According to r2SCAN, Cs2 Hg1 I1 [Cmcm, #63] has a formation energy per atom of -1.05 eV per atom.
At the HSE06 level, La5 O12 Si2 [C2/m, #12] shows a formation energy per atom of -3.13 eV per atom.
At the TM level, In1 La1 S1 Se1 [Pm, #6] shows a formation energy per atom of -1.46 eV per atom.
At the MS2 level, Ge1 Li1 Os1 Ta1 [F-43m, #216] shows a formation energy per atom of -0.34 eV per atom.
At the HSE06 level, Ag1 Rh2 Zr1 [P4/mmm, #123] shows a formation energy per atom of -0.64 eV per atom.
According to PET-OMAD-S (machine-learned potential), Ca3 Pd2 [Immm, #71] has a formation energy per atom of -0.54 eV per atom.
At the PBEsol level, AgCl [P42/mnm] shows a formation energy per atom of -0.39 eV per atom. Experimentally, AgCl (cubic, Fm-3m) has a formation enthalpy of -127 kJ/mol (298 K).
At the r2SCAN level, Zn2PbO4 [Cmmm] shows a formation energy per atom of -1.35 eV per atom.